SCAN+rVV10 gives tetragonal MgAu6 intermetallic (P4/mmm, No. 123) a DOS near EF (about ±0.4 eV) of 0.270 states/eV per atom.
hybrid DFT (HSE06) gives the (001) surface of NbIr (Pmma) (14.5 Å film) a theoretical Eg of 0.00 eV. In experiments on bulk NbIr (phase not stated), the band gap is 0 eV (a metal, no gap).
DFT-PBEsol predicts that a tungsten dopant on a tantalum site (site 3 of 3) in rhombohedral tantalum vanadium carbide (Ta5V2C7) (R-3m, No. 166) (doped with 20% tungsten) has a DOS near EF (about ±0.4 eV) of 0.418 states/eV per atom.
hybrid DFT (HSE06) gives a selenium dopant on a nitrogen site (site 3 of 3) in alpha-triphosphorus pentanitride (C2/c, No. 15) (1 in every 30 substituted) (remark: doubtful: two programs disagree under PBEsol) a ΔE_sub of 4.95 eV.
rVV10 gives a neutral oxygen interstitial in hexagonal ZrSSe (P6_3mc, No. 186) (pure-element reservoirs, 24-atom supercell) a formation enthalpy of -1.53 eV.
PET-OMAD-S+D3(BJ) (machine-learned potential) predicts that triclinic rubidium potassium bromide (RbK2Br3) (P1, No. 1) has a ΔHf of -1.96 eV atom⁻¹.
PET-OMAD-S (machine-learned potential) predicts that BaZnBiSb (I4/mmm) has a bulk modulus K of 35 GPa.
DFT-PBEsol predicts that a palladium dopant on a gold site in α-TiAu (1 in every 16 substituted) has a ΔE_sub of -0.19 eV.